Compound; Case; Theory; Remark; Result
two-atom system of uncharged Co and Y in free space; for the lowest state found, signed by the polarity of the yttrium end; scalar-relativistic r²SCAN; -; electric dipole moment μ(r = 2 Å) 3.09 D
an antiparallel bilayer of SnS2 on ZrS2 midway between AbC AcB and AbC BaC stacking; sites lettered from the bottom, anions in capitals, strained to a common lattice; rev-vdW-DF2; not checked against measurements; Δφ (electrostatic potential in vacuum, above minus below) 12.6 mV
TiI3/C54-TiSi2(131) (Si/Ti-terminated, axis convention a < b < c); -; rev-vdW-DF2; this method missed its lab check; "adsorption energy E_ads (negative = bound) -4.66 eV; formation energy referenced to solid Ti and gas-phase HI and H2 -7.05 eV"
InGaZnO4 (amorphous); "O atom (bonded to 1 In, 1 Ga and 1 Zn; to 1 In and 2 Ga without the defect; 2.22 Å from the defect) at an O vacancy (charge +2; the missing O was bonded to 3 In and 1 Zn; nearest metals Zn at 1.7 Å, In at 2.2 Å, In at 2.3 Å, Ga at 3.1 Å and Ga at 3.3 Å)"; DFT-r2SCAN; "not checked against measurements; a learned potential made the glass; includes a lasting rearrangement of the glass; without the cell's charged background, about 0.2 eV higher per unit of positive charge; with the core hole its sign may differ"; "initial-state ΔBE(O 1s) vs. the O mean in the defect-free film -0.03 eV; initial-state O 1s core-level binding energy shift relative to the same atom in the defect-free structure -0.07 eV"